compound; space group; case; theory; remark; result
α-cristobalite SiO2(101) with 4.9 single silanols per nm²; -; reaction O-H* + SnCl4 → O-SnCl3* + HCl (first ligand exchange), 1.63 nm² cell; r²SCAN+rVV10; not checked against measurements; "binding energy of the reactant to the surface (negative if bound) -0.66 eV; final-state energy with the by-product desorbed, referenced to the isolated reactants 0.32 eV; ΔE_rxn (separated reactants → separated products, best site found) 0.20 eV; net energy change for adsorption plus surface reaction, starting from separated reactants and excluding product desorption -0.11 eV; energy cost of releasing the product molecule from the surface into the gas phase 0.43 eV"
4H-SiC; P63mc, #186; sulfur-vacancy pair (SC–VC), 4H host, defect with charge +2 and Cs point-group symmetry; PBEsol at r²SCAN's lattice; -; interatomic distance d_S–Si from the defect S, averaged over 3 adjacent Si atoms 2.188 angstrom
the aqueous cleavage of the Ge-Si bond of GeH(OH)2-SiH3 (a cluster model of SiGe) by NH2O⁻; -; 3 further explicit waters, etchant at 1 mol/L, associative path; LC-ωPBE-D3(BJ)/SMD//B3LYP-D4; this method missed its lab check; "reactant-complex free energy at 25 °C, referenced to the free reactants 1.1 kJ/mol; G_rel of the Ge–O bond-forming, H-transfer transition state TS1 (25 °C, zero at separated reactants) 23.1 kJ/mol; relative free energy ΔG of the adduct IM1 at 25 °C (separated reactants taken as zero) 15.4 kJ/mol; ΔG(isolated reactants → transition state 2) for cleavage of the Ge–Si bond at 25 °C 102.1 kJ/mol; second-intermediate free energy referenced to the free reactants (bond broken, entering group bonded to the centre, 25 °C) 82.6 kJ/mol; ΔG‡ for H transfer via TS3 measured from the separated reactants at 25 °C 91.9 kJ/mol"
bilayer of α-In2Se3-type Al2Se3 (fourfold side down) midway between AbBcA BcCaB and AbBcA CaAbC stacking; -; stacking written from the bottom layer up, anion sites capitalized; HSE06-D3(BJ) on r²SCAN+rVV10 geometries; "not checked against measurements; sensitive to the layer spacing, which this method didn't relax"; energy above the AbBcA BcCaB stacking 26.24 meV per unit cell